Simulation summary

At the RPBE//rev-vdW-DF2 level, Al(N(CH3)2)Br2 adspecies on the Al-terminated (110) surface of Al3Ta (remark: the same calculation in rev-vdW-DF2 missed its lab check) shows an energy of adsorption (negative = exothermic) of -1.55 eV and a ΔE_f (vs. Al(s), HBr(g), CH4(g), NH3(g), H2(g)) of -1.53 eV.